Simulation summary

cubic Ge (Ia-3, #206), (110) facet, 7.3 Å film, hydrogen-capped by PBEsol+D3(BJ) -> E_vac − E_CBM 3.77 eV
GaTeCl (Pnnm), sheet, 2 layers by r2SCAN+D3(BJ)-ATM -> E_vac − E_CBM 4.19 eV
monoclinic ordered MoS0.5Se1.5 (P2/m, #10), atomically thin sheet, 2 layers by PBE+D3(BJ) -> E_vac − E_CBM 4.24 eV
rhombohedral KYS2 (R-3m, #166), (11-20) facet, 10.1 Å film by PBE -> E_vac − E_CBM 2.41 eV
MoW2Se3Te3, atomically thin sheet by PW91 (remark: doubtful) -> E_vac − E_CBM 4.16 eV
ordered Mg0.5Zn0.5O, (010)-oriented film, about 11 Å thick ({10-10} on the underlying hexagonal axes), with Sn for the outermost Mg by optB88-vdW -> E_vac − E_CBM 3.48 eV
2H-WTe2 (P63/mmc), sheet, 1 layer by optB88-vdW -> E_vac − E_CBM 3.78 eV
trigonal ScGe2SbSe5 (P3m1, #156), atomically thin sheet, 1 layer by HSEsol (remark: doubtful) -> E_vac − E_CBM 4.19 eV
4H-SiC (P63mc), (10-10) surface, 8.0 Å film, hydrogen-capped by PBE0@PBE -> E_vac − E_CBM 1.57 eV
InN, (11-20)-oriented film, about 7 Å thick, with Ga for the outermost In by SCAN -> E_vac − E_CBM 4.91 eV
rhombohedral ordered Mg0.5Zn0.5Se (R-3m, #166), (10-10) facet, 6.6 Å film by r2SCAN -> E_vac − E_CBM 4.43 eV
AlBN2 (Cm), (010) surface, 6.7 Å film by HSE06@PBE -> E_vac − E_CBM 2.55 eV
monoclinic InAl2AsSb2 (Cm, #8), (010) facet, 6.6 Å film by HSE06+D3(BJ) -> E_vac − E_CBM 4.52 eV
monoclinic BiSbSeTe2 (C2/m, #12), atomically thin sheet, 1 layer by PBE+D3 -> E_vac − E_CBM 4.42 eV
orthorhombic GeTiO4 (Cmmm, #65), (100) facet, 16.2 Å film by PBE -> E_vac − E_CBM 6.29 eV
rutile HfO2, (001) facet, 4.8 Å film by LDA -> E_vac − E_CBM 2.65 eV; vs experimental value: HfO2 (phase not stated): electron affinity 2.5 eV